Calculated properties

Formula & Space group & Case & Functional & Remark & Result \\
\hline
CdMn₂SnO₆ & R3 & on the lattice of ZnMn2SnO6 & mBEEF & - & largest spin moment on one atom 4.282 μB \\
Mg₂NiO₃ & P-3m1 & - & BEEF-vdW & - & largest spin moment on one atom 1.549 μB \\
MgV2Cl6 & C2/m & - & HSE06+D3(BJ) & not the ground state & largest spin moment on one atom 2.633 μB \\
YMoO₃ & Pnma & -1.2% uniaxial strain along [001] & DFT-r2SCAN & not the ground state & largest spin moment on one atom 1.904 μB; energy relative to the unstrained cell 0.853 meV/atom; uniaxial stress, positive in tension -1.841 GPa \\
NaLi₂Fe₃O₆ & C2/m & - & DFT-HSE06 & - & largest spin moment on one atom 4.150 μB \\
CuHg₂As₂O₈ & P-1 & - & B3LYP & - & largest spin moment on one atom 0.704 μB \\
NiSc₂SiO₆ & R-3 & - & SCAN & - & largest spin moment on one atom 1.677 μB \\
Ba₂VO₄ & I4/mmm & - & optB86b-vdW+U & - & largest spin moment on one atom 0.982 μB \\